Crystal	Symmetry	Case	Theory	Remark	Result
orthorhombic TaMoAs2	Imm2	+2% (100) biaxial strain	GGA-PBEsol	-	density of states within about 0.2 eV of the Fermi energy 0.388 states/eV per atom; average Fermi velocity 4.447 10⁵ m/s; direction-averaged ωp 3.587 eV; direction-averaged ρλ 18.41 10⁻¹⁶ Ω m²; energy relative to the unstrained structure 12.23 meV per atom; direction-averaged in-plane stress σip (positive for tension) 5.828 GPa
tetragonal TaGeP	P4/nmm	-	WC	-	V/N 15.8 A^3/atom
VZnSe2	P-4m2	on the lattice of VMnSe2	PBEsol+DMFT	-	max. long-lived d moment (PM state) 2.385 μB; maximum instantaneous local moment of a d shell 2.811 μB
GaAl2BP4	P3m1	+1% biaxial strain in the (0001) plane	HSE	-	calculated band gap 1.48 eV
tetragonal CsAgMgTe2	I-4m2	under uniaxial strain of +3% in the [100] direction, other dimensions fixed	PBEsol+D3	-	energy relative to the unstrained structure 4.786 meV per atom; stress along the uniaxial loading direction (positive for tension) 1.557 GPa
tetragonal FeRh3Al2	P4/mmm	-	optPBE-vdW	-	magnetic moment per atom 0.68 μB/atom
Zr5TiSn2	I4/mmm	-	GGA-PBEsol	-	vL (polycrystal) 4.535 km/s; shear sound speed (polycrystalline) 2.067 km/s; θD from the mean sound velocity 252.1 K
MgCaO2	R-3m	-1.6% biaxial strain in the (0001) plane	SevenNet-l3i5 (machine-learned potential)	-	energy relative to the unstrained structure 4.867 meV per atom; direction-averaged in-plane stress σip (positive for tension) -4.226 GPa
rhombohedral Lu2PbI2	R-3m	-0.75% (0001) biaxial strain	r2SCAN+D3(BJ)	-	wavenumber of the lowest-lying optical phonon at the Brillouin zone centre (negative if imaginary) 56.16 1/cm
monoclinic Cs3K3BrCl2I3	Cm	-	DFT-LDA	-	V/N 38.7 A^3/atom
orthorhombic WAlSe2S2	Cmmm	-	HSE	-	calculated band gap 0.00 eV
trigonal V3S5Se	P3m1	constrained to the Mo3S5Se lattice	HSE06+D3(BJ)	-	magnetic moment per atom 0.33 μB/atom
hexagonal SrAgSi	P63/mmc	-	WC	without LO-TO splitting	top zone-centre optical mode 282 1/cm
Mg3BN3	P63/mmc	+1.6% biaxial strain in the (10-10) plane, other dimensions held	GGA-PBEsol	-	energy relative to the unstrained structure 4.746 meV per atom; direction-averaged in-plane stress σip (positive for tension) 3.715 GPa
rhombohedral Ga6AlN7	R3m	-	r²SCAN	-	conduction-band effective mass 0.19 m0
TiMoGe	I4/mmm	-	r²SCAN	-	ΔEf -0.46 eV atom⁻¹
orthorhombic Rb2CdO2	Ibam	-	BEEF-vdW	-	V/N 23.0 A^3/atom
tetragonal MgVGe	P4/nmm	external pressure of 2 GPa	PET-MAD-S 1.6 (machine-learned potential)	-	wavenumber of the lowest-lying optical phonon at the Brillouin zone centre (negative if imaginary) 133.6 1/cm
tetragonal Mg3TaPd4	P4/mmm	-	GGA-PBEsol	-	room-temperature resistivity 13.2 μΩ·cm
Li4Cl3Br	Pm-3m	+1.2% biaxial strain in the (001) plane	r²SCAN	without LO-TO splitting	top zone-centre optical mode 310 1/cm
YHfP2	C2/m	-	HSE	-	calculated band gap 0.00 eV
tetragonal ScPt5P	P4/mmm	-	r²SCAN	-	e-ph resistivity at 300 K (I ∥ ab) 18.25 μΩ·cm; 300 K lattice-scattering resistivity along c 13.72 μΩ·cm; electron-phonon mass enhancement parameter λ 0.182; electron mean free path at 300 K 27.18 nm
tetragonal Fe3CoPd2	P4/mmm	-	rVV10	-	density of states within about 0.2 eV of the Fermi energy 0.926 states/eV per atom; spin polarisation of the electronic states near the Fermi level -69.72 %; highest spin magnetic moment among all atomic sites 2.880 μB
tetragonal NaCa2AsO	P4/mmm	constrained to the NaCa2SbO lattice	DFT-LDA	-	calculated band gap 0.92 eV